Computed values

polar orthorhombic (Pca21) HfO2 with Al on 6.25% of the cation sites, Ce on 3.12% of the cation sites and compensating vacancies on 1.56% of the O sites, stress-free, one quasi-random Hf29Al2CeO63 cell; DFT-PBEsol (remark: not checked against measurements); a lattice parameter 5.226 Å; b 5.014 Å; c 5.032 Å
cubic boron arsenide [F-43m], intrinsic Frank partial, Burgers vector b = 1/3⟨111⟩, dislocation line ∥ ⟨110⟩, stacking fault plane (111), most stable core found, periodic dipole array, core–core distance 14 Å; DFT-r2SCAN (remark: not checked against measurements; a split core, whose energy depends on the cell); Ec at r0 = b, As/B core average 1.143 eV/Å; total energy per unit length of dislocation line, E_core + Eel + ESF, As/B core average 1.545 eV/Å
gas-phase ion-pair formation e⁻ + AlMe(OiPr) → Al(OiPr)⁺ + CH3⁻ + e⁻; B2GP-PLYP-D3(BJ)//ωB97X-D3(BJ) (remark: not checked against measurements); reaction threshold energy from thermochemistry at 0 K 9.84 eV
HNMe2 adsorbed on amorphous SiO2 with 4.1 OH per nm², coverage 0.69 per nm², intact; r²SCAN+rVV10 (remark: one small patch, and a learned potential made the glass; the surface is metastable, as it has a lower form; at best metastable, as a reacted form is lower in r2SCAN+rVV10); length of the shortest O-H···N H-bond, measured from the surface H atom to the acceptor 1.50 Å; maximum change in C–N bond length upon adsorption 0.018 Å
the gas-phase ion-pair formation e⁻ + HfCl(OMe)2 → HfCl(OMe)⁺ + OCH3⁻ + e⁻; B2GP-PLYP-D3(BJ)//ωB97X-D3(BJ) (remark: not checked against measurements); reaction threshold energy from thermochemistry at 0 K 10.41 eV
In-Ga-Zn oxide (amorphous, 2:1:1 metal atomic ratio), O atom (bonded to 2 In, 1 Ga and 1 Zn at 1.88 to 2.60 Å), pristine structure from quench run 7; r²SCAN with semicore states (remark: such values missed their lab check; a learned potential made the glass; the sign means little, as η is near 1); nuclear quadrupole coupling constant C_Q of ¹⁷O 2.53 MHz
an O vacancy with added F near the interface of SiO2 on the polar faces of 4H-SiC, 0.9 Å into the amorphous SiO2 from interface 1, the Si face, (0001), of 4H-SiC against SiO2; DFT-HSE06 (remark: one site in one model; this method missed its lab check); isotropic Si-29 hyperfine coupling constant of the atom with the largest spin density, charge state 0 -101.7 MHz
CH3O adsorbed on the Pt (111) facet; rev-vdW-DF2; adsorbate net charge from Bader charge analysis -0.34 e; Δφ on adsorption at 1.29 nm² per adsorbate -0.56 eV; highest adsorbate normal-mode frequency (harmonic approximation) 3023 cm^-1
neutral Na atom interacting with a neutral La atom in vacuum, putative electronic ground state; scalar-relativistic r²SCAN; energy spacing of the two most stable electronic configurations identified at an interatomic distance of 0.5 Å 0.04 eV; energy spacing of the two most stable electronic configurations identified at an interatomic distance of 0.6 Å 0.54 eV; energy spacing of the two most stable electronic configurations identified at an interatomic distance of 0.8 Å 0.15 eV; energy spacing of the two most stable electronic configurations identified at an interatomic distance of 0.9 Å 0.25 eV; energy spacing of the two most stable electronic configurations identified at an interatomic distance of 1 Å 0.26 eV; energy spacing of the two most stable electronic configurations identified at an interatomic distance of 1.1 Å 0.08 eV
N on O's site in amorphous In-Ga-Zn oxide (In:Ga:Zn = 10:1:1), charge +1, as N bonded to an O, with O bonded to In at 2.14 Å, In at 2.22 Å, and N bonded to In at 2.14 Å, In at 2.16 Å, In at 2.23 Å; DFT-r2SCAN (remark: a learned potential made the glass); O-N bond length 1.467 Å; highest local vibrational mode frequency of the defect (harmonic, frozen host) 872 cm^-1; net atomic charge of that O from Bader analysis -0.89 e; net atomic charge of that N from Bader analysis -0.83 e
hexagonal molybdenum phosphide [P-6m2], single-crystalline, (10-10) top surface, I ∥ [0001], specularity parameter p = 0 at all surfaces; r²SCAN + a Boltzmann size-effect model (remark: not checked against measurements; its bulk resistivity comes from a calculation that missed its lab check); thin-film resistivity at 295 K and 5 nm thickness 15.0 micro-ohm cm; thin-film resistivity at 295 K and 10 nm thickness 12.0 micro-ohm cm; thin-film resistivity at 295 K and 20 nm thickness 10.3 micro-ohm cm
Nb-doped 2H-WS2 (P63/mmc) with 4.17% of W sites substituted (7.7×10²⁰ cm⁻³), layered bulk crystal, periodic neutral dopants, pristine r2SCAN+rVV10 cell, no SOC; TASK on r²SCAN+rVV10 geometries (remark: not checked against measurements); energy of the conduction valley at 0.25 of the way from K to H relative to the band edge (undoped host) 0.022 eV; change on doping in the energy of the conduction valley at 0.25 of the way from K to H relative to the band edge 0.036 eV
gas-phase reaction GeH3Br → GeH2Br + H; a collision-limit estimate on r²SCAN-D4//PBE0-D3(BJ) (remark: not checked against measurements); log₁₀ of the upper-bound high-pressure-limit rate coefficient in s⁻¹ at 200 °C -19.3; log₁₀ of the upper-bound high-pressure-limit rate coefficient in s⁻¹ at 300 °C -12.9; log₁₀ of the upper-bound high-pressure-limit rate coefficient in s⁻¹ at 400 °C -8.4
amorphous InGaZnO4 (cooled at 270 K/ps), Ga atom (bonded to 4 O; 3.34 Å from the defect) at interstitial H (charge -1; as H on metal; nearest metals Zn at 1.6 Å, In at 1.8 Å, Zn at 3.0 Å, Ga at 3.2 Å and In at 3.3 Å); HSE06 on r²SCAN geometries (remark: such values missed their lab check; a learned potential made the glass; usually not the lowest form at this charge; includes a lasting rearrangement of the glass); ⁷¹Ga quadrupole coupling constant (C_Q) 27.5 MHz
tetragonal GeSi3 [P-4m2], point defect Rh_Si, chemically ordered alloy, 1c position with a first shell of 4 Si at a mean radius of 2.36 Å; r²SCAN with HSE06 band edges (remark: less sure for a partly filled d or f shell; this method missed its lab check); (+/0) thermodynamic transition level above the valence band edge 0.51 eV; (+/0) thermodynamic transition level below the conduction band edge 0.42 eV; (0/−) thermodynamic transition level above the valence band edge 0.78 eV; (0/−) thermodynamic transition level below the conduction band edge 0.15 eV
otherwise hydrogen-saturated 2×1 silicon (001) surface, band of the antisymmetric deformation of GeH3 bonded to Ge (4 modes per cell) at the reacting site after the step Ge2H6(g) → GeH3* + GeH3* (at the two atoms of one dimer (bare Ge and bare Ge)), 2.4 nm² surface cell; DFT-PBEsol (remark: not checked against measurements; the product may have lower forms; rough, from few k-points); total in-plane IR intensity per cell (both components added) 220 km/mol